Cd<sub>3</sub>Se<sub>2</sub>Te [P3m1], (0001) biaxial strain, ε<sub>∥</sub> = +3%, ε<sub>⊥</sub> = 0 by DFT-r2SCAN → lowest q = 0 optical phonon frequency ν<sub>opt</sub> (minus sign if imaginary) 21.06 cm⁻¹
K<sub>2</sub>NaAuO [P4/mmm] by vdW-DF3-opt2 (remark: doubtful) → lowest q = 0 optical phonon frequency ν<sub>opt</sub> (minus sign if imaginary) -31.39 cm⁻¹
In<sub>3</sub>AlP<sub>2</sub>As<sub>2</sub> [P3m1], uniaxial [1-100] strain of -1.5% by DFT-HSE06 → lowest q = 0 optical phonon frequency ν<sub>opt</sub> (minus sign if imaginary) 39.79 cm⁻¹
MgScTi [P3m1], on the lattice of MgScZr by DFT-r2SCAN → lowest q = 0 optical phonon frequency ν<sub>opt</sub> (minus sign if imaginary) 90.22 cm⁻¹
In<sub>2</sub>B<sub>3</sub>P<sub>5</sub> [Imm2] by DFT-PBEsol → lowest q = 0 optical phonon frequency ν<sub>opt</sub> (minus sign if imaginary) 41.27 cm⁻¹
Ti<sub>4</sub>Ta<sub>4</sub>CrMo [P-1] by DFT-r2SCAN → lowest q = 0 optical phonon frequency ν<sub>opt</sub> (minus sign if imaginary) 89.22 cm⁻¹
Cs<sub>2</sub>HfCl<sub>4</sub>Br<sub>2</sub> [I4/mmm] by DFT-PBEsol → lowest q = 0 optical phonon frequency ν<sub>opt</sub> (minus sign if imaginary) 30.76 cm⁻¹, mean high-frequency relative permittivity 3.162, directionally averaged long-wavelength refractive index 1.778, signed birefringence (n<sub>ε</sub> − n<sub>ω</sub>) 0.035
hexagonal niobium disilicide by PET-MAD-S 1.6 (machine-learned potential) → lowest q = 0 optical phonon frequency ν<sub>opt</sub> (minus sign if imaginary) 178.2 cm⁻¹